| formula | symmetry | system | method | remark | ballistic conductance relative to the clean film along the same crystal direction |
|---|---|---|---|---|---|
| NiAl intermetallic | Pm-3m, #221 | suspended (100)-oriented film, 0.72 nm in thickness,, 5 atomic layers thick, Al-terminated top and bottom, top side covered with 6.1 ordered H adatoms per nm², current in the [010] direction at 300 K | PBEsol on rescaled r²SCAN geometries | not checked against measurements; for the clean film: a slightly lower magnetic state may exist | 0.633 |